Computed values

| crystal | space group | case | method | remark | result |
|---|---|---|---|---|---|
| hydrogen-terminated silicon (100)-(2×1) with one hydrogen atom at each end of every dimer | - | gain peak (mostly the antisymmetric deformation of CH3 bonded to C) in the infrared difference spectrum (after less before, reacting groups only, field normal to the surface, 20 cm-1 line width) of the step Si-H* + Si(nPr)(OMe)3 → Si-Si(nPr)(OMe)2* + MeOH, in-plane cell area of 1.2 nm² | r2SCAN+rVV10 | not checked against measurements; this method's intensities are noisy on Si and Ge, and weak ones by twofold or more; the product may have lower forms | infrared intensity gained (per cell, as that of one line of the same height) 8.4 km/mol |
| phosphosilicate glass with one P to eight Si (modelled as Si32P4O74) | - | one NH3 molecule, at one cell's lowest site, centred 2.41 Å from the nearest atom of the undisturbed glass, closest contact H to O 1.80 Å, at rest | r2SCAN+rVV10 | the glass is a bond-switching model | Bader charge of the molecule 0.05 e; longest bond length in the molecule 1.033 Å; largest displacement of an atom of the glass 0.35 Å; strain energy of the glass 1.34 eV |
| bare monoclinic HfO2(-111) | - | Zn atom (bonded to 2 C, and to 2 O of the surface) of intact adsorbed ZnEt2, coverage 0.76 per nm² | PBEsol ΔSCF on r2SCAN+rVV10 geometries | its lab check passed, but had no case like this; its calibration, in a metal, may not carry over | core-level Zn 2p3/2 binding energy (from the vacuum level of the adsorbate-free surface, calibrated to one measured line) 1026.35 eV |
| non-crystalline InGaZnO₄ formed by cooling at 3 kelvin per picosecond | - | Zn atom (bonded to 4 O at 1.89 to 2.02 Å), non-defective cell, melt-quench realization 1 | r2SCAN with semicore states | such values missed their lab check; a learned potential made the glass | quadrupole coupling C_Q of ⁶⁷Zn -12.1 MHz |
| adsorbate-free GaN(10-10) at an in-plane lattice strain of +3.0% | - | neutral C atom on N's site, A = 1.40 nm² per surface cell | r2SCAN+rVV10 | - | mean length of the C atom's bonds to the host (in the top atomic layer) 1.94 Å; mean length of the C atom's bonds to the host (in the second atomic layer) 1.96 Å; mean length of the C atom's bonds to the host (in the third atomic layer) 2.01 Å; mean length of the C atom's bonds to the host (in the fourth atomic layer) 1.96 Å; mean length of the C atom's bonds to the host (in the sixth atomic layer) 2.00 Å |
| zinc-blende SiGe | F-43m | N on Si's site, an ordered alloy, net spin 0 μB at charge +1 and 1 μB at charge 0 | HSE06 | such barriers missed their lab check, and real ones can be far lower | Marcus capture barrier (electron capture at charge +1) 1.78 eV; classical capture barrier from the configuration-coordinate curves (hole capture at charge 0) 1.55 eV; Marcus capture barrier (hole capture at charge 0) 1.52 eV |
| hydroxylated m-ZrO₂(-111) slab carrying 4.5 bridging OH per nm² | - | reaction O-H* + MoO2Cl2 → O-MoO2Cl* + HCl at a full inhibitor layer of aniline (bound by aniline + OH* → C6H6N* + H2O; 2.3 per nm²), at a gas pressure of 10 Pa, in a 1.33 nm² simulation cell | transition-state theory on r2SCAN+rVV10 | not checked against measurements; from a constrained structure, not a true saddle; the products lie above the transition state; with estimated vibrations | Arrhenius activation energy of the reaction from the adsorbed state (400 °C) 1.71 eV; log10 of the prefactor of the reaction from the adsorbed state in s⁻¹ (400 °C) 13.2; log10 of the rate constant of the reaction from the adsorbed state in s⁻¹ (400 °C) 0.4; log10 of the reaction probability per collision (400 °C) -2.3 |
| wurtzite Ga0.75Sc0.25N with Al on 8.33% of the cation sites | - | stress-free, one quasi-random Ga32Sc12Al4N48 cell | r2SCAN+rVV10 | - | effective coordination number of N 3.9; mean bond length of N 1.973 Å |
| aqueous equilibrium [Cu(NH3)3]⁺ + NH3 ⇌ [Cu(NH3)4]⁺ | - | - | DLPNO-CCSD(T)/CBS//B3LYP-D4 plus ωB97M-V/SMD solvation with no outer waters | the same calculation in ωB97M-V/SMD missed its lab check; the method's mean absolute error on like measurements is 9.5 log units | log10 of the binding constant at 25 °C -3.0 |
| aqueous species CrCl(OH)(H₂O)₄⁺ | - | octahedral quartet, three unpaired electrons | ωB97M-V/SMD//B3LYP-D4 with no outer waters | - | HOMO energy -10.113 eV; LUMO energy (may be a diffuse state) 0.069 eV; continuum solvation energy -397.2 kJ/mol; dipole moment (about the center of mass) 14.62 D |
| Si₃N₄ on polar-face GaN | - | N atom (bonded to 3 Si at 1.72 to 1.80 Å; 3.0 Å from the defect's centre; 4.2 Å into the amorphous Si3N4 from the interface at the Ga face (0001) of GaN) at an N vacancy (charge -1; 5.1 Å into the amorphous Si3N4 from the interface at the Ga face (0001) of GaN) in a stack | PBEsol ΔSCF on HSE06 geometries | atoms' shifts narrowly missed their lab check; one small model of the interface; includes a wider rearrangement of the stack; includes this model's interface dipole | core-level N 1s binding-energy shift (relative to the mean line inside the GaN without the defect) -0.87 eV; initial-state part of the N 1s shift (relative to the mean line inside the GaN without the defect) -1.39 eV; final-state (screening) part of the N 1s shift (relative to the mean line inside the GaN without the defect) 0.52 eV |
| HF(ads) on F-precovered Mo(321) with an F areal density of 7.2 × 10^14 cm⁻² | - | in-plane cell area 1.11 nm² | optB88-vdW//rev-vdW-DF2 | the same calculation in rev-vdW-DF2 missed its lab check on clean surfaces; an adsorbed state may be short-lived | adsorption energy (negative if bound) -0.44 eV; change in adsorption energy from the clean surface (positive if weaker) 0.11 eV |
| rhodium (Rh) | Fm-3m | randomly distributed O interstitials, 2.9 defects per 100 lattice sites | r2SCAN on PBEsol geometries | - | rough share of the projected density of states at the Fermi level (on Rh) 100 %; rough share of the projected density of states at the Fermi level (on O) 0.0 % |
| amorphous In-Ga-Zn oxide (In:Ga:Zn = 1:3:6) | - | Ga atom (bonded to 5 O; 3.55 Å from the defect) at interstitial H (charge +1; as a hydroxyl; nearest metals Zn at 2.5 Å, In at 2.5 Å, Zn at 2.8 Å, In at 2.8 Å and Zn at 2.8 Å) | HSE06 on r2SCAN geometries | such values missed their lab check; a learned potential made the glass | quadrupole coupling C_Q of ⁷¹Ga 21.2 MHz |
| solid Sn(C5H8NS2)(Me)2Cl (C5H8NS2 has SMILES S=C([S-])N1CCCC1) | - | molecular crystal, space group P-1, Z = 2 in the primitive cell | r2SCAN+rVV10//rev-vdW-DF2 | the same calculation in rev-vdW-DF2 missed its lab check on differences between like compounds | static sublimation energy (no vibrations) 128.9 kJ/mol; sublimation enthalpy at 298 K 123.9 kJ/mol |
| OH-terminated α-cristobalite SiO₂(101), 4.9 single SiOH/nm² | - | reaction O-Sn(NMe2)3* → O-SnH(NMe2)2* + MeN=CH2 (β-hydride elimination; following O-H* + Sn(NMe2)4 → O-Sn(NMe2)3* + HNMe2; the grafted Sn is bonded to one O of the surface), A = 1.63 nm² per surface cell | ωB97M-V//r2SCAN+rVV10 | not checked against measurements; other bonds change too | reaction energy (to the separated products) 1.36 eV; reaction energy (to the adsorbed products, before desorption) 0.41 eV; desorption energy of the gaseous product 0.95 eV |